Computed values

* polar Pca2₁ phase of ZrO2 with 6.25 cat.% In and compensating vacancies on 1.56% of O sites, (111) layer under equibiaxial strain of +2%, one Zr30In2O63 special quasi-random cell, domain-wall-free polarization reversal through the tetragonal phase: r²SCAN (remark: not checked against measurements) total energy change on polarization reversal with the dopant configuration frozen -4.1 meV per formula unit, half the switched polarization along c 41.8 μC cm⁻²
* Al- and H-doped o-HfO2 (Pca2₁), Al on 6.25% of cation sites and H on 3.12% of anion sites, at zero stress, one Hf30Al2O62H2 SQS realization, spatially uniform switching, roles of polar and spacer layers exchanged: LDA (remark: not checked against measurements) total energy change on polarization reversal with the dopant configuration frozen 35.9 meV per formula unit, half the switched polarization along c 51.3 μC cm⁻²
* Sc/V co-substituted Pca2₁ HfO2 (Sc on 6.25% of cation sites, V on 6.25% of cation sites), at zero stress, one Hf28Sc2V2O64 SQS realization, spatially uniform switching, roles of polar and spacer layers exchanged: GGA-PBEsol (remark: not checked against measurements) total energy change on polarization reversal with the dopant configuration frozen -3.6 meV per formula unit, half the switched polarization along c 47.5 μC cm⁻²
* Y/Nb co-substituted Pca2₁ HfO2 (Y on 6.25% of cation sites, Nb on 6.25% of cation sites), (001) layer under equibiaxial strain of +2%, one Hf28Y2Nb2O64 special quasi-random cell, domain-wall-free polarization reversal through the tetragonal phase: GGA-PBEsol (remark: not checked against measurements; the tetragonal structure is no minimum here, so the path may pass by others) total energy change on polarization reversal with the dopant configuration frozen -2.7 meV per formula unit, half the switched polarization along c 46.1 μC cm⁻²
* polar orthorhombic (Pca21) Hf0.75Zr0.25O2 with Ga on 6.25% of the cation sites and compensating vacancies on 1.56% of the O sites, stress-free, one quasi-random Hf23Zr7Ga2O63 cell, uniform polarization reversal with the polar and spacer layers swapping roles: GGA-PBEsol (remark: not checked against measurements) total energy change on polarization reversal with the dopant configuration frozen 20.2 meV per formula unit, half the switched polarization along c 46.5 μC cm⁻²
* ferroelectric orthorhombic (Pca2_1) Hf0.5Zr0.5O2 with 3.12% uncompensated oxygen vacancies (per O site), ε = +2% (biaxial), (111) film, Hf16Zr16O62 SQS supercell, uniform P reversal, spacer and polar layers trading places: LDA (remark: not checked against measurements) total energy change on polarization reversal with the dopant configuration frozen 10.8 meV per formula unit, half the switched polarization along c 53.1 μC cm⁻²
* polar Pca2₁ phase of Hf0.75Zr0.25O2 with 3.12 cat.% Sr and compensating vacancies on 1.56% of O sites, at zero stress, one Hf23Zr8SrO63 SQS realization, spatially uniform switching, roles of polar and spacer layers exchanged: LDA (remark: not checked against measurements) total energy change on polarization reversal with the dopant configuration frozen 23.4 meV per formula unit, half the switched polarization along c 51.9 μC cm⁻²
* orthorhombic Pca2_1 HfO2 with La and Y on 3.12% and 3.12% of the cation sites and compensating V_O on 1.56% of the O sites, at zero stress, one Hf30LaYO63 SQS realization, spatially uniform switching, roles of polar and spacer layers exchanged: GGA-PBEsol (remark: not checked against measurements) total energy change on polarization reversal with the dopant configuration frozen 17.8 meV per formula unit, half the switched polarization along c 48.6 μC cm⁻²
* ZrO2 (polar orthorhombic, Pca2_1) with La on 6.25% of cation sites and O-site vacancies of which 1.56% of O sites are compensating and 3.12% uncompensated, σ = 0, Zr30La2O61 SQS (one configuration), homogeneous P reversal through Pbcm, O anions traversing the metal planes: LDA (remark: not checked against measurements; an electronic state is unsure) total energy change on polarization reversal with the dopant configuration frozen 5.7 meV per formula unit
* Al/W co-substituted Pca2₁ HfO2 (Al on 12.5% of cation sites, W on 6.25% of cation sites), 0 GPa, one Hf26Al4W2O64 quasirandom supercell, spatially uniform +P to −P switching, tetragonal pathway: r²SCAN+rVV10 (remark: not checked against measurements; the tetragonal structure is distorted) total energy change on polarization reversal with the dopant configuration frozen -14.9 meV per formula unit, half the switched polarization along c 40.0 μC cm⁻²
* Pca2₁ Hf0.75Zr0.25O2 with 3.12% Ge on the cation sites, at zero stress, one Hf23Zr8GeO64 SQS realization, spatially uniform switching, roles of polar and spacer layers exchanged: r²SCAN (remark: not checked against measurements) total energy change on polarization reversal with the dopant configuration frozen -1.2 meV per formula unit, half the switched polarization along c 47.6 μC cm⁻²
* Hf0.5Zr0.5O2 (polar orthorhombic, Pca2_1) with La on 6.25% of cation sites and O-site vacancies of which 1.56% of O sites are compensating and 3.12% uncompensated, at zero stress, one Hf15Zr15La2O61 SQS realization, spatially uniform switching, roles of polar and spacer layers exchanged: GGA-PBEsol (remark: not checked against measurements; an electronic state is unsure) total energy change on polarization reversal with the dopant configuration frozen 44.1 meV per formula unit
* polar orthorhombic (Pca21) Hf0.5Zr0.5O2 with Ba on 3.12% of the cation sites and compensating vacancies on 1.56% of the O sites, (111) film at +2% biaxial strain, one quasi-random Zr16Hf15BaO63 cell, uniform polarization reversal with the polar and spacer layers swapping roles: LDA (remark: not checked against measurements) total energy change on polarization reversal with the dopant configuration frozen 17.9 meV per formula unit, half the switched polarization along c 48.2 μC cm⁻²